First-principles data

According to r²SCAN, the (100) BiGaNiIr surface in Pmn2$_{1}$ (film thickness 5.9 Å) has an E$_{vac}$ − E$_{F}$ of 4.55 eV. At the rSCAN level, I substituting for Se in a sheet of WSSe (1 in 12) (remark: doubtful) shows an E$_{vac}$ − E$_{F}$ of 4.39 eV. According to GGA-PBE, the (100) orthorhombic osmium diboride surface in Pmmn (film thickness 7.2 Å) has an E$_{vac}$ − E$_{F}$ of 5.10 eV. At the GGA-PBEsol level, a (001)-oriented surface of Ni (nickel) (film thickness 6.9 Å) shows an E$_{vac}$ − E$_{F}$ of 5.03 eV. Measurements on it find a work function of 5.22 eV ((001) face).